DFT results

compound & symmetry & system & method & remark & result \\
\hline
trigonal In$_{2}$Zn$_{2}$Au$_{4}$Ca$_{3}$ & P-3m1, trigonal & neutral antisite Au on the In sublattice, 33-atom supercell & HSE06 & - & density of states within about 0.4 eV of the Fermi energy 0.403 states/eV per atom \\
C38-type manganese aluminum germanide & - & Li incorporated on the Ge sublattice, 1/8 substitution & HSE06 & doubtful: it includes the strain energy of another functional's geometry & energy of substitution 1.02 eV \\
Au8Cu3 & C2/m & neutral Cu vacancy (next to 12 Au), 33-atom cell, Cu-rich & r2SCAN+SOC & doubtful: it includes the strain energy of another functional's geometry & formation energy 0.48 eV \\
Cu2ZnSnS4 & I-4 & Ni substituting for Zn, 1 in 4 & PBEsol & doubtful: the moment doesn't fit the electron count, so bands are partly filled on this k-mesh & net spin magnetic moment per cell 0.593 Bohr magnetons; largest single-site spin moment (m$_{max}$) 0.287 Bohr magnetons \\
SrLu2O4 & Fddd & - & r2SCAN & - & lattice parameter a 9.625 angstrom; b-axis lattice constant 9.626 angstrom; c-axis length 9.640 angstrom \\
hexagonal GaNi$_{2}$V & P6$_{3}$/mmc, hexagonal & neutral N in an interstitial position, 32-atom supercell & r2SCAN & - & maximum displacement of a host atom from its unrelaxed position 0.215 angstrom \\
hexagonal Cu$_{2}$Si & P-62m, hexagonal & neutral antisite Cu on the Si sublattice (site 1 of 2), 27-atom supercell & r2SCAN & - & average outward movement of the atoms coordinating the defect site 0.008 angstrom; maximum displacement of a host atom from its unrelaxed position 0.157 angstrom \\
spinel VMg$_{2}$O$_{4}$ & - & - & BEEF-vdW & - & density of states within about 0.4 eV of the Fermi energy 0.371 states/eV per atom; spin polarization near the Fermi level 99.99 %; largest single-site spin moment (m$_{max}$) 0.972 Bohr magnetons \\
rhombohedral Sc$_{8}$C$_{3}$Se$_{4}$O & R-3m, rhombohedral & Br incorporated on the Se sublattice (site 1 of 2), 1/8 substitution & HSE06 & - & density of states within about 0.4 eV of the Fermi energy 0.272 states/eV per atom \\
NaAuPbTe2 & P-1 & Sc substituting for Pb, 1 in 6 & HSE06 & doubtful: it includes the strain energy of another functional's geometry & energy of substitution -1.08 eV \\
chalcopyrite CuBS$_{2}$ & - & Se incorporated on the Cu sublattice, 1/8 substitution & r2SCAN+rVV10 & - & net spin magnetic moment per cell 1 Bohr magnetons; largest single-site spin moment (m$_{max}$) 0.318 Bohr magnetons \\
hexagonal CuZr$_{5}$Sb$_{3}$ & P6$_{3}$/mcm, hexagonal & Fe incorporated on the Cu sublattice, 1/4 substitution & HSE06 & - & density of states within about 0.4 eV of the Fermi energy 0.476 states/eV per atom \\